When a C atom (in a molecule with no bond to the surface; bonded to H and 2 N) of intact adsorbed imidazole on SiO<sub>2</sub> (amorphous, 4.1 surface OH per nm²) (adsorbed at an areal density of 0.69/nm²) is calculated with r2SCAN+rVV10 (remark: one small patch, and a learned potential made the glass; the surface is metastable, as it has a lower form), the carbon–hydrogen bond length is 1.08 Å, the shortest C-N bond distance is 1.32 Å, the largest bond length d(C–N) is 1.35 Å and the height z (z = 0 at the top heavy atom of the adsorbate-free surface) is -0.7 Å.

We ran r2SCAN+rVV10 on a C atom (bonded to 3 H and Si; one of 3 alike) of intact adsorbed SiMe3F on amorphous Al2O3 with 7.2 OH per nm² (coverage 0.90 per nm²) (remark: one small patch, and a learned potential made the glass; the surface is metastable, as it has a lower form) and found that its carbon–hydrogen bond length is 1.09 Å, its carbon–silicon bond length is 1.85 Å and its height z (z = 0 at the top heavy atom of the adsorbate-free surface) is 0.7 Å.

We ran r2SCAN+rVV10 on a C atom (bonded to H, 2 C and Ru, and to Hf of the surface) of intact adsorbed Ru(EtCp)2 on bare (-111) surface of monoclinic HfO<sub>2</sub> (adsorbed at an areal density of 0.76/nm²) and found that its carbon–hydrogen bond length is 1.09 Å, its lower end of the C–C bond-length range is 1.44 Å, its d<sub>max</sub>(C–C) is 1.45 Å, its carbon–ruthenium bond length is 2.14 Å, its length of the C-Hf bond to the substrate is 2.91 Å and its height z (z = 0 at the top heavy atom of the adsorbate-free surface) is 1.4 Å.

We ran r2SCAN+rVV10 on a C atom (bonded to H and 2 C) of intact adsorbed acetylacetone (enol) on clean Si(100)-p(2×2) surface with asymmetric dimers (adsorbed at an areal density of 0.85/nm²) (remark: at best metastable, as a reacted form is lower) and found that its carbon–hydrogen bond length is 1.08 Å, its lower end of the C–C bond-length range is 1.34 Å, its d<sub>max</sub>(C–C) is 1.50 Å and its height z (z = 0 at the top heavy atom of the adsorbate-free surface) is 2.3 Å.

When a C atom (bonded to 3 H and Si; C-Si 1.86 Å; one of 2 alike) of intact adsorbed SiMe3(NMe2) on Ru(0001), with a quarter layer of O in hcp hollows (2×2) (coverage 0.99 per nm²) is calculated with r2SCAN+rVV10, the carbon–hydrogen bond length is 1.09 Å and the height z (z = 0 at the top heavy atom of the adsorbate-free surface) is 2.9 Å.

When a C atom (bonded to H, 2 C and Hf; one of 5 alike) of intact adsorbed HfCp(NMe2)3 on InGaZnO<sub>4</sub> (amorphous, 6.9 surface OH per nm²) (adsorbed at an areal density of 0.86/nm²) is calculated with r2SCAN+rVV10 (remark: one small patch, and a learned potential made the glass; the surface is metastable, as it has a lower form), the carbon–hydrogen bond length is 1.08 Å, the lower end of the C–C bond-length range is 1.41 Å, the d<sub>max</sub>(C–C) is 1.42 Å, the carbon–hafnium bond length is 2.54 Å and the height z (z = 0 at the top heavy atom of the adsorbate-free surface) is 1.1 Å.

We ran r2SCAN+rVV10 on a C atom (bonded to 2 H, O and C) of intact adsorbed BuOH on (110) surface of molybdenum with a 2×1 superstructure of oxygen in threefold hollows at half-monolayer coverage (adsorbed at an areal density of 0.89/nm²) and found that its carbon–hydrogen bond length is 1.09 Å, its carbon–oxygen bond length is 1.48 Å, its d_C-C is 1.51 Å and its height z (z = 0 at the top heavy atom of the adsorbate-free surface) is 2.1 Å.

We ran PBEsol at r2SCAN's lattice on a hydrogen–carbon defect pair (H<sub>i</sub>–C<sub>Si</sub>) in beta-silicon nitride (charge state -1, Cs symmetry) (remark: the defect has a further local mode, which wasn't calculated) and found that its length of the defect's C-H bond is 1.107 Å.